Simulation summary

| Compound | Space group | Case | Method | Remark | Result |
|---|---|---|---|---|---|
| tetragonal As3 Ca2 Cs1 Rb4 | I4/mmm | - | PET-OMat-S (machine-learned potential) | - | V/N 38 Å3/atom |
| rhombohedral Gd1 K1 O2 | R3̄m | (112̄0)-oriented surface, 5.2 Å thick | GGA-PBEsol | - | specific surface energy 1.2 J m-2 |
| MgGeP2 | I-42d | (110) surface, 8.2 Å film | GGA-PBEsol | - | ionization potential 5.4 eV |
| B2 AuMg | - | (110)-oriented surface, 13.8 Å thick | DFT-LDA | doubtful: it includes the strain energy of another functional's geometry | specific surface energy 1.1 J m-2 |
| rhombohedral Pb1 Se2 Sn1 Te1 | R3m | two-dimensional (2D) nanosheet, 3-layer | r2SCAN+rVV10 | doubtful | E_vac − EF 4.9 eV |
| Zn3SeTe2 | P3m1 | (11-20) surface, 4.2 Å film | RPBE | - | conduction band minimum below the vacuum level 2.5 eV |
| ZrSnS2Se2 | Pm | - | MACE-MPA-0+D3(BJ) (machine-learned potential) | - | VRH shear modulus G 22.15 GPa; isotropic Young's modulus in the Voigt–Reuss–Hill (VRH) scheme 56.19 GPa; polycrystalline Poisson's ratio ν (Hill average) 0.268 |
| hexagonal In1 S1 | P6₃/mmc | two-dimensional (2D) nanosheet, 2-layer | DFT-LDA | - | conduction-band effective mass 0.20 m0 |
| orthorhombic La1 Mn1 Si2 | Cmcm | (001)-oriented surface, 8.1 Å thick | SevenNet-l3i5 (machine-learned potential) | - | specific surface energy 1.2 J m-2 |
| monoclinic ordered Sc₀.₆In₀.₄N | C2/m | (110)-oriented surface, 9.1 Å thick | r²SCAN | - | calculated lowest direct bandgap 0.998 eV |
| S4 Ta1 Zr1 | - | neutral sulfur-on-tantalum antisite (S_Ta) in a sheet, supercell size: 36 atoms, reference: pure elements | GGA-PBEsol | - | defect formation energy 4.5 eV |
| ZrHfSi2 | P21/m | - | PET-OMAD-S (machine-learned potential) | - | V/N 17 Å3/atom |
| alpha-Si₃N₄ | P31c | carbon replacing nitrogen (C_N) (site 2 of 4), 1 out of 16 | revPBE | doubtful: it includes the strain energy of another functional's geometry | energy of substitution 3.1 eV |
| W | - | (110)-oriented film, roughly 11 Å in thickness, outermost W sites occupied by Mo | RPBE | - | density of states N(E) averaged over approximately EF ± 0.2 eV 0.781 states/eV per atom |
| orthorhombic O8 Ti3 W1 | C222 | - | GGA-PBEsol | - | magnetic moment 0.1 μB per atom |
| orthorhombic MgGeN₂ | - | (100)-oriented surface, 10.9 Å thick | DFT-LDA | - | specific surface energy 1.9 J m-2 |